First-principles data

Calculations on the reaction O(surface) + 2 HF(g) → 2 F(surface) + H2O(g) on initially clean anatase TiO2(101) after substitution of 0.9 O atoms per nm², each by 2 F (1.16 nm² supercell) with r2SCAN+rVV10 (remark: not checked against measurements) yield a mean energy change of the reaction on going from zero to this coverage of -1.55 eV.

With r2SCAN+rVV10, we obtain for the reaction Br(g) → Br(surface) on Br-covered Si(100) at 1.7 Br atoms/nm², starting from the clean p(2×2) buckled-dimer surface (1.18 nm² supercell) (remark: this method missed its lab check on metals) a mean energy change of the reaction on going from zero to this coverage of -3.64 eV.

With (RPA+rSE)@PBEsol//r2SCAN+rVV10, we obtain for the reaction HF(g) → HF(surface, split or whole) on structurally rearranged fluorine-bearing amorphous SiO2 that has adsorbed 1.4 HF molecules per square nanometer (1.45 nm² supercell) (remark: not checked against measurements; a rebuilt layer, which a real surface needn't reach; one patch of a glass that a learned potential made) a mean energy change of the reaction on going from zero to this coverage of -0.88 eV.

Calculations on the reaction S(g) → S(surface) on initially clean Ni(111) after adsorption of 9.6 S atoms per nm² (0.62 nm² supercell) with r2SCAN+rVV10 (remark: this method missed its lab check; a rebuilt layer, which a real surface needn't reach; its electronic state is in doubt) yield a mean energy change of the reaction on going from zero to this coverage of -4.71 eV.

Calculations on the reaction F(g) → F(surface) on initially bare Mo(110), after adsorbing 28.6 F per nm² (0.84 nm² cell) with r2SCAN+rVV10 (remark: this method missed its lab check; a rebuilt layer, which a real surface needn't reach) yield a mean energy change of the reaction on going from zero to this coverage of -4.53 eV.

With RPBE//r2SCAN+rVV10, we obtain for the reaction OH(surface) + HBr(g) → Br(surface) + H2O(g) on Al2O3 (amorphous, OH-terminated, rearranged) with Br substituted for OH at an areal density of 1.8 nm⁻² (1.11 nm² supercell) (remark: not checked against measurements; a rebuilt layer, which a real surface needn't reach; one patch of a glass that a learned potential made) a mean energy change of the reaction on going from zero to this coverage of -0.01 eV and a mean reaction energy between 0.9 nm⁻² and this coverage of 0.24 eV.

With HSE06//r2SCAN+rVV10, we obtain for the reaction NH2(surface) + 1/2 Br2(g) → Br(surface) + 1/2 N2(g) + H2(g) on AlN (0001) face bearing NH3 on one in four first-layer Al atoms and NH2 on all the others, once Br has displaced 6.0 NH2/nm² (1.00 nm² supercell) (remark: not checked against measurements; a rebuilt layer, which a real surface needn't reach; the polar slab has an unscreened field) a mean energy change of the reaction on going from zero to this coverage of -0.12 eV.

With r2SCAN+rVV10, we obtain for the reaction H2O(g) → O(surface) + H2(g) on initially clean Cu(111) after adsorption of 6.1 O atoms per nm² (0.66 nm² supercell) (remark: this method missed its lab check) a mean energy change of the reaction on going from zero to this coverage of 0.70 eV.

With rev-vdW-DF2//r2SCAN+rVV10, we obtain for the reaction S(surface) + HF(g) + 1/2 H2(g) → F(surface) + H2S(g) on monolayer MoS2, after replacing 8.6 S per nm² by F (1.40 nm² cell) (remark: not checked against measurements; a rebuilt layer, which a real surface needn't reach) a mean energy change of the reaction on going from zero to this coverage of 1.60 eV and a mean reaction energy between 5.7 nm⁻² and this coverage of 1.26 eV.

Calculations on the reaction 1/2 O2(g) → O(surface) on initially clean Al(110) after adsorption of 26.7 O atoms per nm² (0.90 nm² supercell) with RPBE//r2SCAN+rVV10 (remark: r2SCAN+rVV10 missed its lab check; a rebuilt layer, which a real surface needn't reach) yield a mean energy change of the reaction on going from zero to this coverage of -4.42 eV and a mean reaction energy between 17.8 nm⁻² and this coverage of -4.62 eV.

With RPBE//r2SCAN+rVV10, we obtain for the reaction O(surface) + Br2(g) → 2 Br(surface) + 1/2 O2(g) on initially clean m-HfO2(001) after O → 2 Br exchange at 5.7 O/nm² (rearranged structure) (1.05 nm² supercell) (remark: not checked against measurements; a rebuilt layer, which a real surface needn't reach) a mean energy change of the reaction on going from zero to this coverage of 0.92 eV.

With RPBE//r2SCAN+rVV10, we obtain for the reaction HF(g) → HF(surface, split or whole) on originally bare (10-10) face of wurtzite-type ZnO after uptake of 4.5 HF molecules per square nanometer (1.34 nm² supercell) (remark: not checked against measurements; a rebuilt layer, which a real surface needn't reach) a mean energy change of the reaction on going from zero to this coverage of -1.20 eV and a mean reaction energy between 3.0 nm⁻² and this coverage of -1.04 eV.